Simulation summary

Formula, Space group, Functional, Result
MoAl3, Immm, DFT-r2SCAN, density ρ 4.91 g cm⁻³; ΔE vs. competing phases 44 meV per atom; cohesive energy per atom 4.41 eV atom⁻¹; electronic DOS g(EF) 0.33 per eV per atom
YCs3As2O6, No. 164, DFT-r2SCAN, density ρ 4.89 g cm⁻³; ΔE vs. competing phases 0 meV per atom; cohesive energy per atom 4.57 eV atom⁻¹